Within MS-PBEl, Fe3Sn (P63/mmc) is found to have an electronic density of states near the Fermi level (within about 0.4 eV) of 0.584 states/eV per atom, a spin polarization near E_F of -8.72 % and a highest spin magnetic moment among all atomic sites of 2.397 μB. Experiment gives it an ordered moment of 2.27 μB (D0_19, for Fe, 77 K).
Within DFT (r2SCAN), Hg4ZnSe2Te3 (Imm2) is found to have a formation energy from the elements of -0.29 eV/atom.
Substitutional scandium on the hafnium site in Hf₃Zr₃RhSb₂ (P31m, #157) (1 in every 9 substituted) was studied in DFT (r2SCAN), where its substitution energy equals -0.07 eV.
Within HSE12s, RuCoNi₆Si₈ (Pm, #6) is found to have an electronic density of states near the Fermi level (within about 0.4 eV) of 0.168 states/eV per atom.
Within DFT (r2SCAN), the (100) surface of Zr2Sn (Pnma) (8.9 Å film) is found to have a mean NN distance of 2.966 Å, a slab thickness d between the centres of the outermost atoms of 7.388 Å and a shortest interatomic distance of 2.929 Å.
Within DFT (r2SCAN), substitutional cadmium on the aluminum site in In₂AlAs₃ (Cm, #8) (1 in every 5 substituted) is found to have an a-axis length of 7.309 Å, a length of lattice vector b of 12.71 Å, a lattice parameter c of 4.235 Å, an average distance from the impurity site to the 4 nearest atoms of 2.626 Å and a volume change per atom of 1.357 %.
ordered Mg₂TiSi₀.₅Ge₀.₅N₄ (Pm, #6) was studied in DFT (LDA), where its calculated energy gap equals 2.50 eV.
Within optB86b-vdW, HfRe₃S₄Te₄ (R3m, #160) is found to have an electronic density of states near the Fermi level (within about 0.4 eV) of 0.465 states/eV per atom.